Calculated properties

formula  case  method  remark  ¹⁷O NMR quadrupolar coupling parameter C_Q [MHz]  electric-field-gradient (EFG) asymmetry η
low-density non-crystalline InGaZnO4 (mass density 5.53 g/cm³)  O atom (bonded to 3 In and 1 Zn at 2.00 to 2.49 Å), sample 1, generated by quenching, no defect introduced  DFT (r2SCAN)  such values missed their lab check; a learned potential made the glass  -2.48  0.87